Computed values

compound, case, method, remark, net growth per cycle (GPC) of Ru at 100 °C [atoms/nm²], net growth per cycle (GPC) of Ru at 200 °C [atoms/nm²], net growth per cycle (GPC) of Ru at 300 °C [atoms/nm²], net growth per cycle (GPC) of Ru at 400 °C [atoms/nm²]
Ru(CH₂CHCH₂)₂(cod)/CH₃OH thermal ALD process for Ru on Ru(0001), "doses: 10 Pa for 2 s then 100 Pa for 10 s, with 5 s purges, cod: 1,5-cyclooctadiene", a mean-field microkinetic model on rev-vdW-DF2 (worse than guessing on published processes), "this model missed its lab check; the model has no sink for the precursor's carbon, so any that stays limits growth; no growth of Ru, with solid C favoured; that may be false, as this functional puts deposition too far uphill", 0.00, 0.00, 0.00, 0.00